Computed values

1. Ac$_2$BiH$_3$ (C2/m): r2SCAN computed minimum direct band gap with spin-orbit coupling 0.94 eV
2. BrF$_3$KSb (P$\bar{1}$): r2SCAN computed minimum direct band gap with spin-orbit coupling 4.18 eV
3. CdClO$_{15}$Tl$_4$V$_5$ (P4): r2SCAN computed minimum direct band gap with spin-orbit coupling 2.02 eV
4. F$_8$PaRb$_2$Tl (I$\bar{4}$m2): r2SCAN computed minimum direct band gap with spin-orbit coupling 3.60 eV
5. BaO$_6$Pb$_2$Sr (Pmc2$_1$): r2SCAN computed minimum direct band gap with spin-orbit coupling 0.77 eV
6. Ra3SrBi2O9 (P-3m1): r2SCAN computed minimum direct band gap with spin-orbit coupling 0.54 eV
7. Cl$_5$Cs$_2$GeTl (Cmc2$_1$): r2SCAN+rVV10 computed minimum direct band gap with spin-orbit coupling 2.67 eV
8. CaMgP$_2$Ra (Cmc2$_1$): r2SCAN+rVV10 computed minimum direct band gap with spin-orbit coupling 1.18 eV
9. AuCl$_6$Cs$_2$Cu (I4/mmm): r2SCAN+rVV10 computed minimum direct band gap with spin-orbit coupling 0.43 eV
10. NaPt$_2$Se$_3$ (P$\bar{3}$m1): r2SCAN computed minimum direct band gap with spin-orbit coupling 0.92 eV
11. BrHRa (P4/nmm): r2SCAN+rVV10 computed minimum direct band gap with spin-orbit coupling 3.67 eV
12. Ce$_2$P$_6$Sr$_3$Th (C2/m): r2SCAN+rVV10 computed minimum direct band gap with spin-orbit coupling 0.80 eV
13. F$_6$GaHgLi (P$\bar{3}$1c): r2SCAN computed minimum direct band gap with spin-orbit coupling 3.22 eV
14. N$_2$RaV (Cmce): r2SCAN computed minimum direct band gap with spin-orbit coupling 0.38 eV
15. Br$_5$Cs$_3$I$_2$Pb$_2$ (I4/mmm): r2SCAN+rVV10 computed minimum direct band gap with spin-orbit coupling 1.30 eV
16. C$_8$H$_7$I$_2$NS$_2$ (Pna2$_1$): r2SCAN+rVV10 computed minimum direct band gap with spin-orbit coupling 1.76 eV
17. Cs$_5$F$_2$O$_4$Ta (Amm2): r2SCAN+rVV10 computed minimum direct band gap with spin-orbit coupling 4.10 eV
18. CuLiSe$_2$Tl$_2$ (Ibam): r2SCAN+rVV10 computed minimum direct band gap with spin-orbit coupling 0.63 eV
19. O$_6$RaSnTe (P312): r2SCAN computed minimum direct band gap with spin-orbit coupling 3.35 eV
20. CsTl2YI6 (R3): r2SCAN+rVV10 computed minimum direct band gap with spin-orbit coupling 2.91 eV
21. La$_2$Rb$_3$Te$_6$Y (C2/m): r2SCAN+rVV10 computed minimum direct band gap with spin-orbit coupling 2.12 eV
22. Ag$_3$LiO$_6$Pt$_2$ (C2/m): r2SCAN computed minimum direct band gap with spin-orbit coupling 1.59 eV
23. Cs3Na2InI6 (C2/m): r2SCAN+rVV10 computed minimum direct band gap with spin-orbit coupling 3.04 eV
24. CTGS (calcium tantalum gallium silicate): r2SCAN computed minimum direct band gap with spin-orbit coupling 4.83 eV